Relaxed structures from a DFT study of Ti on Zn's site in ZnS (F-43m)

They can include metastable forms and reference structures, such as a clean host or a free molecule. Learned potentials proposed many of the starting structures, and made any amorphous part.

A periodic cell (S128TiZn127, charge +2), relaxed in DD-r2SCAN (18.4% exact exchange):
256
Lattice="-10.7866 10.7866 10.7866 10.7866 -10.7866 10.7866 10.7866 10.7866 -10.7866" pbc="T T T"
S 9.44 9.437 -9.438
Zn 10.784 8.088 -8.088
Zn 8.102 10.785 -8.087
S 9.433 6.739 -6.739
S 6.743 9.443 -6.741
S 12.131 9.436 -6.74
Zn 5.395 5.391 -5.392
Zn 10.787 5.4 -5.4
Zn 8.092 8.092 -5.39
Zn 5.401 10.785 -5.386
Zn 8.091 13.48 -5.395
S 4.045 4.046 -4.046
S 9.43 4.039 -4.038
S 14.83 4.043 -4.043
S 6.74 6.741 -4.045
S 12.13 6.742 -4.046
S 4.046 9.442 -4.044
S 9.435 9.441 -4.045
S 6.739 12.139 -4.046
S 4.046 14.832 -4.045
Zn 10.855 2.762 -2.763
Zn 5.374 2.696 -2.696
Zn 16.205 2.712 -2.712
Zn 2.694 5.391 -2.694
Zn 8.089 5.411 -2.695
Zn 13.498 5.419 -2.712
Zn 5.395 8.092 -2.693
Zn 10.788 8.102 -2.7
Zn 2.7 10.785 -2.685
Zn 8.087 10.787 -2.697
Zn 5.389 13.48 -2.694
Zn 2.694 16.177 -2.695
S 6.746 4.039 -1.355
S 4.045 6.74 -1.352
S 9.436 6.75 -1.351
S 9.47 1.315 -1.315
S 14.847 1.345 -1.345
S 4.035 1.35 -1.35
S 12.132 4.06 -1.346
S 1.349 9.437 -1.347
S 6.739 9.441 -1.349
S 4.045 12.136 -1.345
S 9.437 12.133 -1.349
S 1.35 14.832 -1.346
S 6.739 14.83 -1.343
S 4.043 17.527 -1.343
Zn 13.549 2.762 -0.069
Zn 0 0 0
Zn 5.349 -0.001 0.001
Ti 10.786 -0.001 0
Zn 16.222 0 0
Zn 2.683 2.7 0.002
Zn 0 5.393 0
Zn 5.384 5.401 0.002
Zn 10.786 5.435 0
Zn 2.697 8.088 0
Zn 8.087 8.102 0.001
Zn 0 10.786 0
Zn 5.392 10.786 0.001
Zn 2.697 13.484 0.002
Zn 8.086 13.471 -0.002
Zn 0 16.179 0
Zn 5.384 16.172 0
Zn 2.683 18.873 -0.001
Zn 8.022 2.762 0.069
S 9.47 -1.316 1.316
S 14.847 -1.346 1.346
S 1.345 1.349 1.35
S 6.725 1.345 1.346
S 12.101 1.315 1.316
S 17.537 1.35 1.35
S 4.042 4.046 1.345
S 9.44 4.06 1.345
S 1.349 6.74 1.346
S 6.74 6.742 1.343
S 4.045 9.436 1.346
S 9.437 9.44 1.349
S 1.348 12.135 1.347
S 4.035 -1.351 1.352
S -1.346 4.046 1.35
S 14.825 4.039 1.356
S 12.136 6.749 1.351
S 6.74 12.132 1.35
S 4.045 14.833 1.354
S 1.344 17.527 1.351
Zn 5.374 -2.697 2.696
Zn 16.207 -2.713 2.711
Zn 2.682 0.001 2.701
Zn -0.001 2.698 2.699
Zn 5.366 2.712 2.712
Zn 16.199 2.696 2.696
Zn -2.695 5.391 2.693
Zn 2.692 5.396 2.695
Zn 8.074 5.419 2.712
Zn 13.482 5.411 2.697
Zn -0.003 8.086 2.685
Zn 5.391 8.093 2.694
Zn 10.784 8.102 2.701
Zn 2.699 10.788 2.685
Zn 8.088 10.786 2.698
Zn 0 13.486 2.685
Zn 5.396 13.481 2.694
Zn -2.694 16.177 2.694
Zn 2.693 16.182 2.695
Zn 10.855 -2.764 2.764
Zn 13.549 -0.07 2.763
Zn 8.023 0.069 2.764
Zn 10.717 2.763 2.763
S 4.044 -4.046 4.046
S 9.43 -4.04 4.04
S 14.83 -4.044 4.043
S 6.747 -1.356 4.039
S -1.347 1.35 4.047
S 4.043 1.343 4.046
S 14.826 1.355 4.039
S -4.045 4.046 4.046
S 1.352 4.046 4.047
S 6.743 4.043 4.043
S 12.141 4.039 4.04
S -1.345 6.74 4.045
S 4.046 6.741 4.045
S 9.442 6.742 4.047
S 1.35 9.436 4.037
S 6.74 9.434 4.047
S -1.352 12.137 4.037
S 4.046 12.13 4.044
S 9.435 12.132 4.047
S -4.046 14.832 4.045
S 1.342 14.832 4.045
S 12.132 -1.346 4.061
S 9.441 1.345 4.061
Zn 5.395 -5.392 5.391
Zn 10.787 -5.402 5.402
Zn 2.694 -2.694 5.391
Zn 8.089 -2.697 5.412
Zn 13.499 -2.713 5.419
Zn -0.001 -0.001 5.394
Zn 5.385 0.001 5.401
Zn 10.786 -0.001 5.436
Zn 2.693 2.694 5.396
Zn 8.074 2.712 5.42
Zn 13.483 2.696 5.411
Zn -0.003 5.385 5.387
Zn 5.391 5.395 5.395
Zn 10.784 5.4 5.401
Zn 16.178 5.391 5.391
Zn -2.714 8.074 5.368
Zn 2.696 8.09 5.375
Zn 8.091 8.092 5.396
Zn -0.001 10.786 5.352
Zn 5.4 10.788 5.386
Zn -2.698 13.483 5.376
Zn 2.712 13.498 5.367
S 9.433 -6.741 6.741
S 6.74 -4.046 6.742
S 12.13 -4.046 6.742
S 4.046 -1.353 6.74
S 1.35 1.345 6.741
S 6.74 1.343 6.743
S 12.137 1.35 6.749
S -1.345 4.043 6.742
S 4.045 4.045 6.741
S 9.442 4.045 6.743
S -4.045 6.743 6.744
S 1.355 6.747 6.747
S 6.741 6.74 6.741
S 12.14 6.74 6.739
S -1.347 9.441 6.726
S 4.039 9.431 6.747
S 9.44 9.436 6.741
S -4.041 12.142 6.748
S 1.345 12.132 6.726
S 6.742 12.13 6.741
S 9.435 -1.351 6.751
Zn -0.07 8.023 8.023
Zn -2.765 10.717 8.024
Zn 2.762 10.855 8.024
Zn 10.786 -8.089 8.088
Zn 8.092 -5.391 8.093
Zn 5.395 -2.694 8.093
Zn 10.788 -2.701 8.102
Zn 2.698 -0.001 8.088
Zn 8.085 0.001 8.103
Zn -0.002 2.684 8.087
Zn 5.39 2.694 8.093
Zn 10.785 2.7 8.102
Zn -2.714 5.366 8.075
Zn 2.696 5.375 8.09
Zn 8.091 5.395 8.093
Zn -5.421 8.074 8.075
Zn 5.411 8.09 8.091
Zn 10.788 8.088 8.088
Zn 8.102 10.788 8.087
S 9.44 -9.438 9.437
S 6.742 -6.741 9.444
S 12.132 -6.741 9.436
S 4.045 -4.045 9.444
S 9.436 -4.046 9.441
S 6.739 -1.351 9.442
S 1.349 -1.347 9.437
S 4.045 1.345 9.437
S 9.438 1.349 9.439
S 1.35 4.037 9.436
S 6.739 4.046 9.434
S -1.347 6.725 9.441
S 4.039 6.747 9.431
S 9.441 6.74 9.436
S -4.063 9.441 9.442
S 6.75 9.435 9.436
S 12.133 9.437 9.437
S 1.314 9.47 9.471
Zn -2.764 8.023 10.718
Zn 8.103 -8.087 10.785
Zn 5.4 -5.386 10.786
Zn 2.699 -2.685 10.786
Zn 8.089 -2.699 10.787
Zn 0 0 10.786
Zn 5.392 -0.001 10.787
Zn 2.699 2.684 10.788
Zn 8.089 2.698 10.785
Zn 0 5.352 10.786
Zn 5.4 5.385 10.788
Zn 8.103 8.086 10.787
Zn 2.762 8.023 10.856
S 6.74 -4.047 12.139
S 4.045 -1.346 12.137
S 9.437 -1.349 12.133
S 1.348 1.346 12.136
S 6.741 1.35 12.132
S -1.351 4.037 12.137
S 4.045 4.043 12.131
S 9.436 4.046 12.132
S -4.04 6.747 12.142
S 1.345 6.725 12.133
S 6.743 6.74 12.13
Zn 5.391 -2.695 13.48
Zn 2.697 0 13.485
Zn 8.086 -0.002 13.471
Zn 0 2.684 13.487
Zn 5.396 2.693 13.48
Zn -2.697 5.375 13.483
Zn 2.711 5.366 13.5
S 4.046 -4.045 14.832
S 1.349 -1.346 14.833
S 6.74 -1.344 14.83
S 4.047 1.353 14.833
S -4.046 4.045 14.832
S 1.343 4.043 14.833
Zn 2.694 -2.695 16.177
Zn -0.001 0 16.18
Zn 5.386 -0.002 16.172
Zn -2.695 2.694 16.178
Zn 2.695 2.693 16.182
S 4.044 -1.344 17.527
S 1.346 1.35 17.527
Zn 2.684 -0.002 18.873

A periodic cell (S128TiZn127, charge +1, net moment 1 μB), relaxed in DD-r2SCAN (18.4% exact exchange):
256
Lattice="-10.7866 10.7866 10.7866 10.7866 -10.7866 10.7866 10.7866 10.7866 -10.7866" pbc="T T T"
Zn 10.811 8.058 -8.058
S 9.43 6.744 -6.745
Zn 5.393 5.394 -5.394
Zn 10.786 5.391 -5.391
Zn 8.086 8.091 -5.384
S 4.045 4.044 -4.043
S 9.437 4.047 -4.047
S 14.826 4.048 -4.048
S 6.74 6.741 -4.044
S 12.131 6.744 -4.047
S 4.041 9.435 -4.042
S 9.436 9.438 -4.044
S 6.741 12.133 -4.046
S 4.046 14.831 -4.046
Zn 5.412 2.707 -2.706
Zn 10.786 2.698 -2.698
Zn 16.163 2.698 -2.698
Zn 2.703 5.403 -2.703
Zn 8.094 5.397 -2.697
Zn 13.479 5.394 -2.696
Zn 5.393 8.091 -2.695
Zn 10.787 8.091 -2.692
Zn 2.694 10.787 -2.694
Zn 8.087 10.787 -2.692
Zn 5.393 13.482 -2.695
Zn 2.7 16.17 -2.695
S 4.061 1.351 -1.35
S 20.183 1.354 -1.354
S 17.516 4.051 -1.353
S 9.44 1.349 -1.349
S 14.823 1.35 -1.349
S 1.346 4.047 -1.346
S 6.746 4.048 -1.347
S 12.132 4.047 -1.35
S 4.045 6.741 -1.346
S 9.438 6.744 -1.348
S 1.348 9.438 -1.347
S 6.74 9.438 -1.348
S 4.045 12.134 -1.349
S 1.349 14.83 -1.348
Ti -0.001 0 0
Zn 5.417 0 0
Zn 10.786 0 0
Zn 16.155 0 0
Zn 2.747 2.74 -0.031
Zn 8.098 2.699 -0.001
Zn 13.474 2.699 0.001
Zn 18.826 2.74 0.031
Zn -0.001 5.41 0
Zn 5.405 5.403 -0.002
Zn 10.786 5.395 0
Zn 16.167 5.403 0.003
Zn 2.698 8.095 -0.001
Zn 8.091 8.093 0
Zn -0.001 10.787 0
Zn 5.393 10.787 0
Zn 2.699 13.479 0.001
Zn -0.001 16.163 0
S 9.44 -1.349 1.349
S 14.823 -1.35 1.35
S 6.749 1.35 1.35
S 12.132 1.349 1.349
S -1.347 4.047 1.347
S 9.44 4.047 1.35
S 14.826 4.048 1.347
S 1.349 6.743 1.348
S 12.134 6.744 1.348
S -1.349 9.438 1.347
S 4.045 9.439 1.349
S 9.438 9.44 1.349
S 1.348 12.135 1.347
S 6.74 12.135 1.348
S -1.35 14.83 1.348
S 4.045 14.832 1.346
S 1.346 17.526 1.347
S 4.061 -1.35 1.351
S 20.183 -1.354 1.354
S 1.389 1.355 1.354
S 17.511 1.351 1.351
S 4.056 4.051 1.354
S 6.745 6.745 1.351
Zn 5.412 -2.707 2.707
Zn 10.786 -2.698 2.698
Zn 16.163 -2.698 2.698
Zn 2.746 -0.031 2.739
Zn 8.098 -0.001 2.699
Zn 13.474 0.001 2.699
Zn 18.826 0.031 2.739
Zn -0.026 2.729 2.729
Zn 5.409 2.698 2.698
Zn 10.786 2.698 2.698
Zn 16.16 2.707 2.707
Zn -2.704 5.403 2.703
Zn 2.7 5.403 2.695
Zn 8.093 5.394 2.696
Zn 13.479 5.397 2.697
Zn -0.001 8.094 2.696
Zn 5.393 8.092 2.696
Zn 10.785 8.091 2.693
Zn -2.696 10.787 2.694
Zn 2.694 10.786 2.694
Zn 8.087 10.786 2.692
Zn 0 13.479 2.696
Zn 5.393 13.482 2.695
Zn 2.703 16.17 2.703
S 4.045 -4.044 4.044
S 9.437 -4.047 4.047
S 14.826 -4.048 4.048
S 1.346 -1.346 4.047
S 6.746 -1.347 4.048
S 12.132 -1.35 4.047
S -1.347 1.346 4.047
S 9.44 1.35 4.047
S 14.826 1.347 4.048
S -4.046 4.044 4.044
S 1.355 4.042 4.042
S 6.746 4.048 4.048
S 12.135 4.047 4.047
S -1.346 6.74 4.043
S 4.046 6.743 4.046
S 9.441 6.744 4.047
S -4.042 9.435 4.042
S 1.347 9.439 4.043
S 6.741 9.44 4.046
S -1.349 12.135 4.043
S 4.041 12.138 4.042
S -4.047 14.831 4.046
S 1.344 14.833 4.043
S 17.516 -1.354 4.051
S 4.056 1.354 4.051
Zn 5.393 -5.394 5.394
Zn 10.786 -5.391 5.392
Zn 2.703 -2.703 5.403
Zn 8.094 -2.697 5.397
Zn 13.479 -2.696 5.394
Zn -0.001 0 5.41
Zn 5.405 -0.003 5.403
Zn 10.786 0 5.395
Zn 16.167 0.003 5.403
Zn -2.704 2.703 5.403
Zn 2.7 2.695 5.403
Zn 8.093 2.696 5.394
Zn 13.479 2.697 5.397
Zn -5.394 5.394 5.394
Zn -0.001 5.395 5.395
Zn 5.393 5.392 5.393
Zn 10.786 5.391 5.392
Zn -2.694 8.09 5.392
Zn 2.692 8.09 5.39
Zn 8.083 8.083 5.384
Zn -5.382 10.789 5.384
Zn -0.001 10.787 5.391
Zn 5.381 10.784 5.384
Zn -2.693 13.483 5.39
Zn 2.692 13.483 5.392
Zn 8.086 13.482 5.384
S 9.43 -6.744 6.745
S 6.739 -4.044 6.741
S 12.131 -4.047 6.744
S 4.045 -1.346 6.741
S 9.438 -1.348 6.744
S 1.349 1.348 6.743
S 12.134 1.348 6.744
S 6.745 1.351 6.745
S -1.346 4.043 6.74
S 4.046 4.046 6.742
S 9.441 4.047 6.744
S -4.041 6.739 6.739
S 1.349 6.739 6.739
S 6.741 6.743 6.743
S 12.142 6.744 6.745
S -6.731 9.433 6.736
S -1.346 9.437 6.74
S 4.039 9.44 6.739
S 9.439 9.44 6.74
S -4.04 12.134 6.739
S 1.345 12.136 6.74
S 6.73 12.14 6.736
Zn -8.04 10.817 8.048
Zn 8.039 10.756 8.048
Zn 10.811 -8.058 8.058
Zn 8.086 -5.383 8.091
Zn 5.393 -2.695 8.091
Zn 10.787 -2.692 8.091
Zn 2.698 -0.001 8.095
Zn 8.091 0 8.092
Zn -0.001 2.696 8.094
Zn 5.393 2.695 8.091
Zn 10.785 2.692 8.091
Zn -2.693 5.392 8.09
Zn 2.692 5.39 8.09
Zn 8.083 5.383 8.084
Zn -5.378 8.088 8.089
Zn 0 8.088 8.088
Zn 5.373 8.08 8.08
Zn 10.761 8.058 8.058
Zn -2.689 10.787 8.088
Zn 2.688 10.786 8.088
S 4.04 -4.042 9.435
S 9.436 -4.044 9.438
S 1.347 -1.347 9.438
S 6.74 -1.348 9.438
S -1.349 1.347 9.438
S 4.045 1.349 9.439
S 9.438 1.349 9.44
S -4.041 4.042 9.435
S 1.347 4.043 9.439
S 6.74 4.046 9.44
S -6.731 6.735 9.433
S -1.346 6.739 9.437
S 4.039 6.739 9.44
S 9.439 6.739 9.44
S -9.398 9.432 9.433
S -4.038 9.437 9.437
S 1.346 9.437 9.438
S 6.724 9.436 9.436
Zn 2.694 -2.694 10.787
Zn 8.087 -2.692 10.787
Zn -0.001 0 10.787
Zn 5.393 0 10.787
Zn -2.695 2.694 10.787
Zn 2.694 2.694 10.786
Zn 8.087 2.692 10.786
Zn -5.382 5.384 10.789
Zn -0.001 5.391 10.787
Zn 5.38 5.384 10.784
Zn -8.04 8.047 10.818
Zn 8.039 8.047 10.756
Zn -2.689 8.087 10.787
Zn 2.688 8.087 10.786
S 6.74 -4.046 12.133
S 4.045 -1.349 12.135
S 1.347 1.347 12.136
S 6.74 1.348 12.136
S -1.349 4.043 12.135
S 4.04 4.042 12.138
S -4.04 6.739 12.134
S 1.345 6.739 12.137
S 6.73 6.735 12.14
Zn 5.393 -2.695 13.482
Zn 2.698 0.001 13.479
Zn 0 2.696 13.479
Zn 5.393 2.695 13.482
Zn -2.693 5.39 13.484
Zn 2.692 5.392 13.483
Zn 8.086 5.383 13.482
S 4.046 -4.046 14.831
S 1.349 -1.348 14.831
S -1.35 1.348 14.831
S 4.045 1.346 14.833
S -4.047 4.046 14.831
S 1.344 4.043 14.834
Zn 2.7 -2.695 16.17
Zn -0.001 0 16.163
Zn 2.703 2.703 16.17
S 1.346 1.346 17.526

A periodic cell (S128TiZn127, net moment 2 μB), relaxed in DD-r2SCAN (18.4% exact exchange):
256
Lattice="-10.7866 10.7866 10.7866 10.7866 -10.7866 10.7866 10.7866 10.7866 -10.7866" pbc="T T T"
S 9.372 9.372 -9.372
Zn 10.781 8.062 -8.062
Zn 8.061 10.782 -8.062
S 9.431 6.721 -6.721
S 6.721 9.431 -6.721
Zn 5.391 5.392 -5.391
Zn 10.788 5.382 -5.381
Zn 8.086 8.086 -5.387
Zn 5.381 10.789 -5.381
S 4.043 4.044 -4.044
S 9.437 4.038 -4.038
S 14.826 4.048 -4.048
S 6.738 6.738 -4.04
S 12.134 6.742 -4.044
S 4.037 9.438 -4.038
S 9.438 9.438 -4.046
S 6.741 12.135 -4.044
S 4.048 14.826 -4.048
Zn 5.394 2.697 -2.697
Zn 10.787 2.692 -2.692
Zn 16.173 2.7 -2.7
Zn 2.696 5.395 -2.697
Zn 8.09 5.392 -2.695
Zn 13.481 5.394 -2.695
Zn 5.392 8.091 -2.695
Zn 10.786 8.091 -2.697
Zn 2.692 10.788 -2.692
Zn 8.09 10.786 -2.697
Zn 5.394 13.482 -2.695
Zn 2.7 16.173 -2.7
S 4.044 1.35 -1.35
S 9.436 1.346 -1.346
S 14.833 1.348 -1.348
S 1.349 4.045 -1.35
S 6.742 4.045 -1.348
S 12.135 4.044 -1.347
S 4.044 6.742 -1.348
S 9.439 6.742 -1.348
S 1.346 9.437 -1.346
S 6.742 9.439 -1.348
S 4.044 12.135 -1.347
S 1.348 14.833 -1.348
Ti -0.001 0 0
Zn 5.39 0 0
Zn 10.786 0 0
Zn 16.182 0 0
Zn 2.724 2.725 0.005
Zn 8.088 2.696 0.001
Zn 13.484 2.696 0
Zn -0.001 5.391 0
Zn 5.404 5.405 -0.002
Zn 10.786 5.393 0
Zn 2.695 8.089 0.001
Zn 8.094 8.094 -0.001
Zn -0.001 10.787 0
Zn 5.393 10.787 0
Zn 2.696 13.484 0
Zn -0.001 16.183 0
S 9.436 -1.346 1.347
S 14.833 -1.348 1.349
S 6.739 1.348 1.349
S 12.136 1.346 1.347
S 9.437 4.044 1.348
S 14.83 4.045 1.348
S 1.348 6.74 1.349
S 6.748 6.749 1.349
S 12.133 6.742 1.349
S -1.347 9.437 1.347
S 4.044 9.438 1.348
S 9.44 9.44 1.35
S 1.346 12.136 1.347
S 6.742 12.134 1.349
S -1.349 14.833 1.349
S 4.044 14.831 1.348
S 4.044 -1.35 1.35
S 17.528 1.35 1.35
S 1.414 1.414 1.414
S -1.35 4.045 1.35
S 4.065 4.065 1.356
S 1.349 17.529 1.35
Zn 5.394 -2.697 2.697
Zn 10.787 -2.692 2.692
Zn 16.173 -2.7 2.701
Zn 2.724 0.005 2.725
Zn 8.088 0 2.696
Zn 13.484 0 2.696
Zn 0.004 2.725 2.725
Zn 5.399 2.7 2.701
Zn 10.785 2.692 2.692
Zn 16.178 2.697 2.697
Zn -2.697 5.395 2.697
Zn 2.7 5.4 2.701
Zn 8.091 5.394 2.696
Zn 13.482 5.392 2.695
Zn 0 8.089 2.696
Zn 5.394 8.092 2.696
Zn 10.786 8.091 2.698
Zn -2.693 10.788 2.692
Zn 2.692 10.785 2.692
Zn 8.09 10.787 2.698
Zn -0.001 13.484 2.696
Zn 5.392 13.482 2.695
Zn -2.701 16.173 2.701
Zn 2.696 16.179 2.697
S 4.043 -4.044 4.044
S 9.437 -4.038 4.038
S 14.826 -4.048 4.049
S 1.349 -1.35 4.045
S 6.742 -1.348 4.045
S 12.135 -1.347 4.045
S -1.35 1.35 4.045
S 9.437 1.347 4.045
S 14.83 1.348 4.045
S -4.044 4.044 4.044
S 6.746 4.048 4.049
S 12.135 4.038 4.038
S -1.349 6.742 4.045
S 4.048 6.747 4.049
S 9.438 6.742 4.044
S -4.038 9.438 4.038
S 1.347 9.438 4.045
S 6.741 9.439 4.044
S -1.348 12.135 4.045
S 4.037 12.136 4.038
S -4.049 14.827 4.049
S 1.347 14.831 4.045
S 4.065 1.355 4.066
S 1.355 4.065 4.066
Zn 5.391 -5.392 5.392
Zn 10.788 -5.382 5.382
Zn 2.696 -2.697 5.395
Zn 8.09 -2.695 5.392
Zn 13.481 -2.696 5.395
Zn -0.001 0 5.391
Zn 5.404 -0.002 5.405
Zn 10.786 0 5.394
Zn -2.697 2.697 5.395
Zn 2.7 2.7 5.4
Zn 8.091 2.696 5.395
Zn 13.482 2.695 5.392
Zn -5.392 5.392 5.392
Zn -0.003 5.405 5.405
Zn 5.394 5.395 5.395
Zn 10.784 5.382 5.382
Zn -2.696 8.091 5.392
Zn 2.695 8.092 5.395
Zn 8.089 8.09 5.392
Zn -5.382 10.789 5.382
Zn -0.001 10.787 5.394
Zn 5.381 10.785 5.382
Zn -2.696 13.482 5.395
Zn 2.694 13.482 5.392
S 9.431 -6.721 6.721
S 6.738 -4.04 6.738
S 12.134 -4.044 6.742
S 4.044 -1.348 6.743
S 9.439 -1.349 6.743
S 1.348 1.348 6.74
S 6.748 1.349 6.749
S 12.133 1.349 6.743
S -1.349 4.045 6.743
S 4.048 4.048 6.747
S 9.438 4.044 6.742
S -4.04 6.738 6.739
S 1.348 6.749 6.749
S 6.742 6.743 6.743
S 12.142 6.721 6.721
S -6.722 9.431 6.721
S -1.349 9.439 6.743
S 4.044 9.439 6.742
S 9.436 9.437 6.742
S -4.045 12.135 6.742
S 1.348 12.134 6.743
S 6.721 12.142 6.721
Zn 10.781 -8.062 8.062
Zn 8.086 -5.387 8.086
Zn 5.392 -2.695 8.091
Zn 10.786 -2.698 8.091
Zn 2.695 0 8.089
Zn 8.094 -0.001 8.095
Zn 0 2.696 8.089
Zn 5.394 2.696 8.092
Zn 10.786 2.698 8.091
Zn -2.696 5.392 8.091
Zn 2.695 5.394 8.092
Zn 8.089 5.392 8.09
Zn -5.387 8.086 8.086
Zn -0.002 8.094 8.095
Zn 5.391 8.09 8.09
Zn 10.791 8.062 8.062
Zn -8.062 10.782 8.062
Zn -2.698 10.786 8.091
Zn 2.697 10.787 8.091
Zn 8.061 10.792 8.062
S 9.372 -9.372 9.373
S 6.721 -6.721 9.431
S 4.037 -4.038 9.438
S 9.438 -4.047 9.439
S 1.346 -1.346 9.437
S 6.742 -1.349 9.44
S -1.347 1.346 9.437
S 4.044 1.347 9.438
S 9.44 1.35 9.44
S -4.038 4.038 9.438
S 1.347 4.044 9.438
S 6.741 4.044 9.439
S -6.722 6.721 9.431
S -1.349 6.742 9.44
S 4.044 6.742 9.439
S 9.436 6.742 9.437
S -9.373 9.372 9.373
S -4.047 9.438 9.439
S 1.349 9.44 9.44
S 6.741 9.437 9.437
Zn 8.061 -8.062 10.782
Zn 5.381 -5.382 10.789
Zn 2.692 -2.692 10.788
Zn 8.09 -2.698 10.787
Zn -0.001 0 10.787
Zn 5.393 0 10.787
Zn -2.693 2.692 10.788
Zn 2.692 2.692 10.786
Zn 8.09 2.698 10.787
Zn -5.382 5.382 10.789
Zn -0.001 5.393 10.787
Zn 5.381 5.382 10.785
Zn -8.062 8.062 10.782
Zn -2.698 8.091 10.787
Zn 2.697 8.091 10.787
Zn 8.061 8.062 10.792
S 6.741 -4.044 12.135
S 4.044 -1.347 12.136
S 1.346 1.346 12.137
S 6.742 1.349 12.134
S -1.348 4.044 12.136
S 4.037 4.038 12.136
S -4.045 6.742 12.135
S 1.348 6.742 12.134
S 6.721 6.721 12.142
Zn 5.394 -2.696 13.482
Zn 2.696 0 13.485
Zn -0.001 2.696 13.485
Zn 5.392 2.695 13.483
Zn -2.696 5.394 13.482
Zn 2.694 5.392 13.483
S 4.048 -4.048 14.827
S 1.348 -1.348 14.834
S -1.349 1.348 14.834
S 4.044 1.348 14.831
S -4.049 4.048 14.827
S 1.347 4.045 14.831
Zn 2.7 -2.7 16.174
Zn -0.001 0 16.183
Zn -2.701 2.7 16.174
Zn 2.696 2.697 16.179
S 1.349 1.35 17.529
